Computed values

| compound | system | functional | remark | change from the bulk in the spacing between cation layers 7 and 8 (counted from the polarization's positive face) [%] |
|---|---|---|---|---|
| slab model of the orthorhombic Pca21 Hf$_{0.5}$Zr$_{0.5}$O$_2$ (101) surface (free-standing, 8 cation layers) | polar axis c, Hf and Zr in alternate planes, at -3% biaxial strain, bare, faces named by its polarization as cut | r2SCAN+rVV10 | this method missed its lab check; the film left that phase as it relaxed, and what it became depends on the search | -6.8 |
| slab model of the orthorhombic Pca21 HfO$_2$ (101) surface (free-standing, 8 cation layers) | in-plane lattice biaxially strained by -3%, c is the polar axis, negative face decorated with H⁺ and positive face with OH⁻, each at 1 per 34 Å² | r2SCAN+rVV10 | not checked against measurements | -9.1 |